rSCAN run on Ti2AlO (space group P6_3/mmc), neutral Ti vacancy defect, 32-atom cell finished: density of states within about 0.4 eV of the Fermi energy = 0.576 states/eV per atom
DFT (r2SCAN) run on filled skutterudite YFe4P12, substitutional Se on the P site, 8.33% Se (remark: doubtful: the average over energy may be far from the value at the Fermi level itself, and can even change the other way) finished: density of states within about 0.4 eV of the Fermi energy = 0.082 states/eV per atom